NaCoOTe (R3m, rhombohedral) by DFT-PBEsol (remark: without LO-TO splitting) -> maximum zone-center phonon frequency (no LO-TO splitting) 367 1/cm
chalcopyrite CuAlSe2 (I-42d, tetragonal) by PBE+D3(BJ) (remark: doubtful: it includes the strain energy of another functional's geometry) -> E_f -0.56 eV per atom
Be2Zn6S6TeSe (Pm, monoclinic), Bi substituting for S (BiS) (site 4 of 6), 1 in 12 by DFT-PBEsol (remark: doubtful) -> total spin magnetic moment of the cell 0.362 μB, largest single-site spin moment (m_max) 0.076 μB
hcp Pb(10-10) slab, 12.0 Å film by rev-vdW-DF2 -> work function Φ 3.97 eV [lab value: Pb (Fm-3m): work function = 4.14 eV (photoelectric)]
α-quartz GeO2(0001) slab (P3_221, trigonal), 9.6 Å film by DFT-PBE -> electron affinity 4.81 eV
FeCoB2(0 1 0) slab (Pmc2_1, orthorhombic), 7.8 Å film by DFT-PBEsol -> mean distance to the closest neighbouring atom 1.911 Å, distance between the top and bottom atomic planes of the slab 6.730 Å, minimum nearest-neighbour distance 1.709 Å
Sc4GaN5 (R-3m), neutral Sc vacancy (site 2 of 2), 40-atom cell, from the pure elements by DFT (r2SCAN) (remark: doubtful: it includes the strain energy of another functional's geometry) -> energy of formation 9.82 eV
Ga5AlN3P3 (P3m1, trigonal), O substituting for N (ON) (next to 4 Ga), 1 in 12 by DFT (r2SCAN) -> a-axis length 3.524 Å, c 17.30 Å, mean dopant–neighbour distance over the 4 closest atoms 2.149 Å, lattice volume change on a per-atom basis 0.907 %